Simulation summary

* [Mn(C2H4NO2)(OH)(H2O)3](aq), distorted octahedral, sextet, ligand bound by 1 amine N and 1 carboxyl O; ligand, in any protonation state: glycinate: B3LYP-D4/C-PCM with no outer waters highest harmonic vibrational frequency 3840 cm^-1
* homogeneous gas-phase protolytic reaction between GeH2(NH2)2 and NH3 producing GeH(NH2)3 and H2: ωB97M-V//ωB97X-D3(BJ) (remark: this method missed its lab check on activation energies) singlet TS enthalpy relative to isolated reactants (T = 298 K) 158.0 kJ/mol
* oxygen vacancy (V_O) in amorphous InGaZnO4 quenched at 270 K/ps, sample #8, 168 atoms: HISS (remark: a learned potential made the glass; not checked against measurements) defect level +2/0 below EC (positive = below the CBM), with each charge state at its minimum-energy site 0.17 eV
* Zn7MgSe8 [F-43m], Ga at the Zn position (Ga_Zn), ordered alloy, 24g site, CN = 4 (Se), mean bond 2.46 Å: r²SCAN net atomic charge of Ga from Bader analysis, defect charge state +1 1.12 e
* WF2(OH)4²⁻ ion in water solution, octahedrally coordinated, triplet spin state: ωB97M-V/SMD//B3LYP-D4 with no outer waters min. W-F Wiberg bond order (WBO) 0.42, highest Wiberg bond index (WBI) between W and F 0.47, lowest W–OH WBI 0.54, maximum W–OH Wiberg bond index 0.70
* amorphous In-Ga-Zn oxide (In:Ga:Zn = 1:2:1), O atom (neighbours Ga at 1.94 Å (which has 5 O), Ga at 1.98 Å (5 O), Zn at 1.99 Å (4 O), Zn at 2.48 Å (4 O); 2.53 Å from the defect) at an O vacancy (charge 0; the missing O was bonded to 1 In and 2 Zn; nearest metals Zn at 1.6 Å, In at 1.6 Å, Zn at 1.9 Å, Ga at 3.4 Å and Ga at 3.6 Å): r²SCAN (remark: such values missed their lab check; a learned potential made the glass) ¹⁷O quadrupolar coupling constant C_Q 5.42 MHz, asymmetry ηQ of the quadrupole coupling tensor 0.41
* a single Mg adatom on bare AlN(10-10): transition-state theory on PBEsol with r2SCAN+rVV10's prefactor (remark: the same calculation in r2SCAN+rVV10 missed its lab check on barriers; only a scale, as the barrier is under 3 kT) jump rate per path along the easiest diffusion direction at 250 °C 2.5e+11 s⁻¹, jump rate per path along the easiest diffusion direction at 400 °C 4.6e+11 s⁻¹
* Ti_2 cluster on the clean m-HfO2(-111) surface, most stable configuration found, no reaction with the surface: HSE06+D3(BJ)//r2SCAN+rVV10 (remark: the same calculation in r2SCAN+rVV10 missed its lab check; rests on an intact structure that is metastable against reacting with the surface) binding energy per atom relative to isolated adatoms (positive = bound) 0.42 eV, adatom detachment energy (one atom, final state an isolated adatom) 0.85 eV, cohesive energy per atom of the adsorbed cluster, including its bonding to the surface, vs. free atoms (positive = bound) 3.07 eV
* amorphous In-Ga-Zn oxide (In:Ga:Zn = 10:1:1), O atom (neighbours Ga at 1.82 Å (which has 4 O), In at 2.08 Å (4 O), In at 2.17 Å (5 O); 2.42 Å from the defect) at an O vacancy (charge +2; the missing O was bonded to 3 In and 1 Ga; nearest metals Ga at 2.2 Å, In at 2.3 Å, In at 2.8 Å and Ga at 3.9 Å): HSE06 ΔSCF on r2SCAN geometries (remark: not checked against measurements; a learned potential made the glass; includes a lasting rearrangement of the glass; without the cell's charged background, about 0.2 eV higher per unit of positive charge) O 1s XPS binding energy shift vs. the mean over O atoms in the defect-free film 0.64 eV
* amorphous Ga-Zn oxide (Ga:Zn = 5:1), O atom (bonded to 2 Ga and 1 Zn at 1.83 to 2.00 Å) (the higher in coupling of 2 such), defect-free, quenched sample 5: r²SCAN (remark: such values missed their lab check; a learned potential made the glass) ¹⁷O quadrupolar coupling constant C_Q 6.30 MHz, asymmetry ηQ of the quadrupole coupling tensor 0.35
* the reaction HfBr4* + H* → HfBr3* + HBr* on Si-terminated HfSi(210) (axes b < c < a): harmonic transition-state theory on optB88-vdW//rev-vdW-DF2 (remark: the same calculation in rev-vdW-DF2 missed its lab check on barriers; the saddle is only one stage's, and another may be higher; DFT didn't follow the whole path) log10 of the forward rate constant in s⁻¹ at 200 °C, per site at unit coverages -7.8, log10 of the forward rate constant in s⁻¹ at 300 °C, per site at unit coverages -4.1, log10 of the forward rate constant in s⁻¹ at 400 °C, per site at unit coverages -1.4, log10(k_rev/s⁻¹) at 300 °C, per site at unit coverages 7.5
* amorphous oxide of Ga and Zn in the atomic ratio 1:1, Zn atom (bonded to 4 O at 1.93 to 2.06 Å), no defects, quench #6: r²SCAN (remark: such values missed their lab check; a learned potential made the glass) ⁶⁷Zn NMR quadrupolar coupling parameter C_Q -17.6 MHz, asymmetry ηQ of the quadrupole coupling tensor 0.89
* Hf(OEt)4 adsorbed on hydroxylated anatase TiO2(001), with 4.7 terminal OH per nm², molecular adsorption, coverage 0.39 nm⁻²: RPBE-D3//r2SCAN+rVV10 (remark: not checked against measurements; the real surface's reconstruction is left out; counts from the monomer, though the vapour can be largely dimers) binding energy to the surface (negative if bound) -1.85 eV
* (001)-oriented polar orthorhombic Hf0.5Zr0.5O2 (space group Pca2_1) between short-circuited titanium-terminated TiN(111) electrodes, 8-cation-layer single-domain film, chemically ordered alloy, rock-salt TiN electrodes strained to match it, abrupt interfaces, polarization relative to cubic fluorite, F-enriched top interface (1/2 atom added per outermost cation), polarized toward the bottom electrode: PBEsol on r2SCAN+rVV10 geometries (remark: the same calculation in HSE06 missed its lab check) electron Schottky barrier height with polarization pointing away from the interface 0.56 eV, conduction-band offset from the electrode Fermi level (P toward the interface) 0.32 eV
* 6-atom Au cluster on TiN(111) capped by 1 ML F occupying the N sites of the following layer, energetically preferred 3D or upright adsorption geometry: r2SCAN+rVV10 (remark: an idealized termination) shortest Au-Au bond length in the cluster 2.59 Å, nearest-neighbor distance to a surface F atom 2.85 Å, Bader net charge on the supported cluster (positive = electron-deficient) 0.06 e, net spin magnetization of the cluster by Hirshfeld partitioning 0.0 μB, cluster/support interaction energy with the isolated cluster kept at its adsorbed geometry (positive for attraction) 0.74 eV
* InAs (F-43m) with Pb on 3.12% of the In sites (5.6×10²⁰ cm⁻³), periodic array of neutral dopants, at the undoped r2SCAN+rVV10 lattice, no spin-orbit coupling: r²SCAN (remark: not checked against measurements; the doped cell's gap is inverted; its carriers are neither clearly free nor bound) dopant-induced energy shift of the lowest level arising from conduction-band-edge splitting in the majority-spin channel -0.154 eV, share of spectral weight held by the lowest level resulting from the splitting of the majority-spin CBM 88 %, doping-induced shift of the second-lowest sublevel of the split conduction band edge (majority spin) 0.578 eV, w2 of the split conduction band minimum (majority spin) 11 %
* the reaction SiH3CH3* → CH3* + SiH3* on Si-terminated Mo3Si(110) precovered with 8.9 Si per nm², 1.35 nm² cell: r2SCAN+rVV10//rev-vdW-DF2 (remark: not checked against measurements) reaction energy with each species adsorbed separately -1.23 eV
* hydroxylated rutile SnO2(110) with 4.7 terminal and 4.7 bridging OH per nm², adsorbed product of the step OH* + N2H4 → NHNH2* + H2O, 0.78 nm⁻² coverage: r2SCAN on r2SCAN+rVV10 geometries (remark: the product may have lower forms) change in the vacuum energy level from the adsorbate-free to the adsorbate-covered surface -0.47 eV
* Ge(111) surface with each topmost Ge atom bonded to one H atom, etch step (*Ge)GeHF2 + HCl(g) → *GeH + GeHClF2(g) (HCl breaking the last Ge-Ge back bond), 1.25 nm² surface cell: r2SCAN+rVV10 outward dipole moment of the cell at the TS relative to the unreacted surface -0.09 e Å, charge q on the reacting Cl at the TS geometry by Hirshfeld partitioning -0.20 e, charge q on the reacting H at the TS geometry by Hirshfeld partitioning -0.01 e, shift in the out-of-plane dipole per cell relative to the pre-step surface (positive toward vacuum, after reaction and loss of any volatile product) 0.27 e Å
* diffusion of subsurface N toward the Al-terminated RuAl(100) surface, 9.8 N/nm² adlayer (7 per cell), initial state: weakest-bound atom at its most stable site up to 2.15 Å deep, final state: at its most stable surface site, others adsorbed throughout: RPBE on rescaled rev-vdW-DF2 geometries (remark: not checked against measurements; not the effective barrier, as the route passes a lower minimum that would trap the atom) energy of the saddle point relative to the starting site, without zero-point energy 1.72 eV
* ZrF4* + H* → ZrF3* + HF* step on the Si-terminated ZrSi2 (021) surface (cell axes ordered c < a < b): harmonic transition-state theory on rev-vdW-DF2 (remark: this method missed its lab check on barriers; the path's real top is probably higher; only an estimate, as no saddle converged) log10 of the forward rate constant in s⁻¹ at 200 °C, per site at unit coverages -6.9, log10 of the forward rate constant in s⁻¹ at 300 °C, per site at unit coverages -3.0, log10 of the forward rate constant in s⁻¹ at 400 °C, per site at unit coverages -0.4, log10(k_rev/s⁻¹) at 300 °C, per site at unit coverages 8.7
* α-Al2O3 [R-3c], interstitial Rh, charge 0, spin 1/2, about C1 symmetry, nucleus: Al with 6 O at 1.85 to 1.97 Å, 3.99 Å from the atom with the most spin: HSE aluminum-27 nuclear quadrupole coupling eQV_zz/h 1.81 MHz, asymmetry of the EFG tensor 0.82, local spin population from Voronoi analysis 0.005 electrons, local s-channel spin population (PAW-sphere projection) 0.002 electrons, p-orbital spin population in the atom's PAW sphere 0.002 electrons, integrated d spin density inside the atomic PAW sphere 0.001 electrons
* amorphous oxide of In and Zn in the atomic ratio 1:3, O atom (neighbours Zn at 1.89 Å (which has 4 O), In at 2.06 Å (4 O), In at 2.30 Å (6 O), Zn at 2.43 Å (5 O)), quenched structure 7, no defects, broadening of 1 eV, energy axis shifted so the ZnO peak matches experiment: LAK with a full core hole on r2SCAN geometries (remark: such values missed their lab check; a learned potential made the glass) O K-edge XANES onset energy at σ = 0.25 Mb 530.79 eV, O K-edge XAS centroid (528–548 eV) 538.17 eV, O K-edge XANES peak energy (peak 1 of 4) 533.3 eV, E_peak (O K-edge XAS, 2nd of 4 peaks) 536.6 eV, energy of the 3rd of 4 absorption maxima at the oxygen K edge 540.9 eV, O K-edge XAS peak position (4th of 4 peaks) 543.3 eV
* bare Ir(111), band of the antisymmetric N-C stretch of CH3 bonded to N (mixed with the rock of CH3 bonded to N; the lower in wavenumber of 2 such; one mode per cell) at the reacting site after the step SiMe3* → SiMe2* + Me* (earlier: SiMe3(NMe2) dissociates at its bond to NMe2), 1.0 nm² cell: rev-vdW-DF2 (remark: not checked against measurements; the product may have lower forms) out-of-plane IR intensity per cell 0.0 km/mol